Calculated properties

Compound; Symmetry; System; Theory; Remark; ¹⁷O principal hyperfine coupling constant (smallest in magnitude) [MHz]; ¹⁷O A-tensor eigenvalue of intermediate magnitude [MHz]; ¹⁷O principal hyperfine coupling constant (largest in magnitude) [MHz]; Core spin-polarisation contribution to A_iso(¹⁷O) [MHz]
monoclinic hafnium dioxide; P21/c; Zr on the Hf site next to Sn on the Hf site, charge -1, spin 1/2, about C1 symmetry, nucleus: O with 2 Hf at 2.01 to 2.10 Å and 1 Sn at 2.07 Å, 2.07 Å from the atom with the most spin; hybrid DFT (HSE06); this charge is never the stable one; -54.4; -54.5; -83.0; 6.92
θ-aluminium oxide; C2/m; Si on the Al site next to Hf on the Al site, charge -1, spin 1/2, on the Al site with 4 O at a mean 1.77 Å and the Al site with 6 O at a mean 1.93 Å, about Cs symmetry, nucleus: O with 4 Al at 1.81 to 1.99 Å, 4.21 Å from the atom with the most spin, mean of 2 alike; hybrid DFT (HSE06); -; -18.4; -18.5; -24.1; 0.98
monoclinic zirconium oxide; -; Au on the Zr site, charge -2, spin 1/2, about C1 symmetry, nucleus: O with 3 Zr at 2.15 to 2.22 Å and 1 Au at 2.22 Å, 2.22 Å from the atom with the most spin; hybrid DFT (HSE06); -; -50.3; -50.5; -113; 17.1
beta-Ga2O3; C2/m; Ca on Ga's site next to interstitial H, charge +1, spin 1/2, on the Ga site with 6 O at a mean 2.00 Å, about C1 symmetry, nucleus: O with 3 Ga at 1.86 to 1.95 Å, 2.77 Å from the atom with the most spin; hybrid DFT (HSE06); -; -0.06; -0.34; -21.2; 5.56
HfZrO4; Pc; Mg on Hf's site next to W on Hf's site, polar orthorhombic phase, Hf and Zr in alternate (001) planes, charge +1, spin 1/2, about C1 symmetry, nucleus: O with 1 Mg at 2.10 Å, 1 Hf at 2.28 Å and 1 Zr at 2.28 Å, with the most spin; hybrid DFT (HSE06); -; 80.0; 81.3; -306; 110